Within r2SCAN meta-GGA, Zr2TiPd (space group P4/mmm) is found to have an ε′(633 nm) of -7.2 and an absorptive part ε2 of the complex permittivity for 633 nm light of 21.
MgPdGa6 (space group C2/m) was studied in r2SCAN meta-GGA, where its ε′(633 nm) equals -27 and its absorptive part ε2 of the complex permittivity for 633 nm light equals 31.
La2Pt4Ge3P (space group P-4m2) was studied in r2SCAN meta-GGA, where its ε′(633 nm) equals 0.66 and its absorptive part ε2 of the complex permittivity for 633 nm light equals 15.
Within r2SCAN meta-GGA, Th2B2C3 (space group Pnnm) is found to have an ε′(633 nm) of 10 and an absorptive part ε2 of the complex permittivity for 633 nm light of 9.6.
Within r2SCAN meta-GGA, MgRhPdCu (space group F-43m) is found to have an ε′(633 nm) of -6.5 and an absorptive part ε2 of the complex permittivity for 633 nm light of 23.
Within r2SCAN meta-GGA, In5Ga6 (space group C2/m) is found to have an ε′(633 nm) of -42 and an absorptive part ε2 of the complex permittivity for 633 nm light of 26.
PbNbS2 (space group P6_3/mmc) was studied in r2SCAN meta-GGA, where its ε′(633 nm) equals 5.4 and its absorptive part ε2 of the complex permittivity for 633 nm light equals 10.
FeNb3S6 (space group P6322) was studied in r2SCAN meta-GGA, where its ε′(633 nm) equals 13 and its absorptive part ε2 of the complex permittivity for 633 nm light equals 5.3.
Within r2SCAN meta-GGA, Rh6SiB2 (space group Immm) is found to have an ε′(633 nm) of 0.42 and an absorptive part ε2 of the complex permittivity for 633 nm light of 25.
TiNiIrZn (space group I-4m2) was studied in r2SCAN meta-GGA, where its ε′(633 nm) equals 6.0 and its absorptive part ε2 of the complex permittivity for 633 nm light equals 27.
Within r2SCAN meta-GGA, La2PtAu3Ga4 (space group P-4m2) is found to have an ε′(633 nm) of -5.4 and an absorptive part ε2 of the complex permittivity for 633 nm light of 17.
Sc4Co3Ga16 (space group P4/mmm) was studied in r2SCAN meta-GGA, where its ε′(633 nm) equals 6.1 and its absorptive part ε2 of the complex permittivity for 633 nm light equals 29.